Computed values

Task: estimate the rev-vdW-DF2 result for RhF3 adsorbed on Al/Rh-terminated RhAl(110) precovered with 3.0 Cl per nm² (1.01 nm² cell).
Answer: shortest bond from adsorbate Rh to surface Rh 2.54 Å, shortest bond from adsorbate Rh to surface Al 3.10 Å, shortest bond from adsorbate F to surface Al 1.81 Å and longest Rh-F bond length within the adsorbate 2.11 Å